{"compound": "CsHoCdTe3 (cesium holmium cadmium telluride)", "space_group": "Cmcm, No. 63", "system": "element: Cs", "method": "PBEsol, harmonic", "root-mean-square displacement of Cs along one axis at 298 K by PBEsol [Å]": 0.177}